Calculated properties

| Compound | System | Theory | Remark | Result |
|---|---|---|---|---|
| one P atom on free-standing monolayer h-BN with an O-substituted single B vacancy (its 3 rim atoms replaced by O) | translocation transition state | r2SCAN+rVV10 | bonds of the sheet break open | harmonic wavenumber ν̃ of the highest-frequency guest mode (rigid membrane) 526 1/cm; ω_harm of the guest (2nd highest mode, fixed sheet) 423 1/cm; harmonic wavenumber ν̃ of the 3rd highest guest mode (rigid sheet) 223 1/cm |
| one P atom on unsupported pristine monolayer WS2 in the 1H phase | at the point of landing | r2SCAN+rVV10 | - | harmonic wavenumber ν̃ of the highest-frequency guest mode (rigid membrane) 373 1/cm; ω_harm of the guest (2nd highest mode, fixed sheet) 105 1/cm |